formula & symmetry & method & remark & highest-frequency Γ mode without LO–TO splitting [1/cm] \\
\hline
DyWB4 & No. 55 & r2SCAN & without LO-TO splitting & 882 \\
Cs5AuBr4 & No. 139 & r2SCAN+rVV10 & without LO-TO splitting & 96 \\
Sr2Ga2S5 & No. 61 & r2SCAN & without LO-TO splitting & 399 \\
GdMnO3 & No. 62 & r2SCAN+U & without LO-TO splitting & 614 \\
Tm2Ge2O7 & P41212 & r2SCAN & without LO-TO splitting & 900 \\
FeVF6 & No. 148 & r2SCAN+U & without LO-TO splitting & 602 \\
Sr6Ga2RuO12 & No. 12 & r2SCAN & without LO-TO splitting & 755 \\
scheelite HfGeO4 & - & r2SCAN & without LO-TO splitting & 800 \\